formula  case  method  remark  binding energy (positive if bound) relative to interstitial H 3.8 Å into the amorphous GeO2 (Fermi level at the VBM of Ge) [eV]  binding energy (positive if bound) relative to interstitial H 3.8 Å into the amorphous GeO2 (Fermi level at mid-gap of Ge) [eV]  binding energy (positive if bound) relative to interstitial H 3.8 Å into the amorphous GeO2 (Fermi level at the CBM of Ge) [eV]
an O dangling bond (backed by one Ge) with added H near the interface of GeO2 on Ge(001) (model 2)  4.3 Å into the amorphous GeO2 from interface 2  DFT-r2SCAN  one site in one model; a lower structure may be missing; includes a wider rearrangement of the stack; not checked against measurements  1.83  1.69  1.43